First-principles data

Calculations on Bi2PrZn3 (space group P-3m1, trigonal) with MACE-MPA-0 (machine-learned potential) yield an arithmetic mean of the Voigt and Reuss shear moduli of 18.92 GPa, an aggregate Young's modulus Y (VRH) of 50.38 GPa, an elastic stiffness coefficient c11 of 72.76 GPa, an elastic stiffness coefficient c12 of 47.45 GPa, an elastic stiffness coefficient c13 of 36.49 GPa and an elastic stiffness coefficient c33 of 64.99 GPa.
Calculations on In2N4SnZn (space group Pm, monoclinic) (at the lattice parameters of ZnGa2SnN4) with HISS yield a calculated energy gap of 1.90 eV.